Compound & System & Theory & Remark & Harmonic free energy of adsorption at 10 Pa and 200 °C [eV] & Harmonic free energy of adsorption at 10 Pa and 300 °C [eV] & Harmonic free energy of adsorption at 10 Pa and 400 °C [eV] \\
\hline
cyclic adsorbate cyclo[C(CO)CHCHCHCH] on a Rh(100) slab & - & r2SCAN+rVV10//rev-vdW-DF2 & the same calculation in rev-vdW-DF2 missed its lab check on binding energies & -3.03 & -2.74 & -2.45 \\
CHCCHCCF2 adsorbed on Al/Cu-terminated θ-CuAl2(101) & - & r2SCAN+rVV10//rev-vdW-DF2 & the same calculation in rev-vdW-DF2 missed its lab check on binding energies & -1.83 & -1.50 & -1.18 \\
Al(C$_{2}$H$_{5}$)$_{2}$(acac) adsorbed on Al/Ru-terminated RuAl(110) & acac: acetylacetonate & r2SCAN+rVV10//rev-vdW-DF2 & the same calculation in rev-vdW-DF2 missed its lab check on binding energies; the slab's lower magnetic state isn't used & -1.19 & -0.84 & -0.50 \\
Al[CH$_{3}$CH(CH$_{2}$)CH$_{3}$]3 adsorbate on the Al-terminated NiAl(100) slab & - & optB88-vdW//rev-vdW-DF2 & the same calculation in rev-vdW-DF2 missed its lab check on binding energies; some starts fell apart, so it may be short-lived & -0.48 & -0.18 & 0.13 \\